{"formula": "Hf2RuSi2", "sg": "Immm", "xc": "r2SCAN+rVV10", "heat of formation [eV atom⁻¹]": -0.92}
{"formula": "ordered W0.25Mo0.75Ru", "sg": "P-6m2", "xc": "OFR2", "density of states N(E) averaged over approximately E_F ± 0.2 eV [states/eV per atom]": 0.872}
{"formula": "MgZn8", "sg": "I4/mmm", "xc": "hybrid DFT (HSE06)", "density of states N(E) averaged over approximately E_F ± 0.2 eV [states/eV per atom]": 0.258}
{"formula": "BeHgS2", "sg": "Pmc21", "xc": "DFT (LDA)", "calculated E_g [eV]": 1.07}
{"formula": "AuAsSe4", "sg": "P-1", "xc": "PET-OMat-S+D3(BJ) (machine-learned potential)", "G_VRH [GPa]": 9.04, "Young's modulus (Voigt–Reuss–Hill average) [GPa]": 23.23, "maximum zone-centre vibrational frequency of the computational cell [cm⁻¹]": 287.6, "ν_VRH": 0.284}
{"formula": "In2TeMoO8", "sg": "Cmmm", "xc": "DFT (PBEsol)", "heat of formation [eV atom⁻¹]": -1.56}
{"formula": "ZrTi2Pt3Si3", "sg": "P3m1", "case": "(0001) in-plane biaxial strain of -2%", "xc": "DFT (PBEsol)", "remark": "without LO-TO splitting", "highest optical phonon frequency at Γ [cm⁻¹]": 330}
{"formula": "HfPtNiCu", "sg": "F-43m", "xc": "hybrid DFT (HSE06)", "V/N [Å3/atom]": 14.8}
{"formula": "rock-salt ZrO", "sg": "Fm-3m", "xc": "HISS+SOC", "density of states N(E) averaged over approximately E_F ± 0.4 eV [states/eV per atom]": 0.349, "maximum zone-centre vibrational frequency of the computational cell [cm⁻¹]": 445.0}
{"formula": "La2Al2Te", "sg": "R-3m", "xc": "DFT (r2SCAN)", "bulk resistivity at room temperature [μΩ-cm]": 62.9}
{"formula": "Mg2Al2S3Te2", "sg": "P-3m1", "xc": "r2SCAN+D4", "calculated E_g [eV]": 2.65}
{"formula": "V2WSi6", "sg": "C222", "xc": "PET-OMat-S (machine-learned potential)", "heat of formation [eV atom⁻¹]": -0.43}
{"formula": "AgInC4P2N2", "sg": "Cmm2", "xc": "PET-OMAD-S (machine-learned potential)", "heat of formation [eV atom⁻¹]": 0.93}
{"formula": "MnRuZn4", "sg": "P4/mmm", "xc": "hybrid DFT (HSE06)", "remark": "doubtful: the cell isn't fully relaxed", "density of states N(E) averaged over approximately E_F ± 0.2 eV [states/eV per atom]": 0.320, "electron spin polarization in an energy window around E_F [%]": -36.97, "maximum site-projected spin moment [μB]": 4.316}
{"formula": "LuLi2GaS4", "sg": "I-4", "xc": "DD-RSH-CAM+SOC", "calculated lowest direct bandgap [eV]": 5.314}
{"formula": "In3Al3NP5", "sg": "P3m1", "case": "ε_[1-100] = +0.5%, uniaxial", "xc": "DFT (LDA)", "total energy per atom referenced to zero strain [meV per atom]": 0.133, "stress along the uniaxial loading direction (positive for tension) [GPa]": 0.476}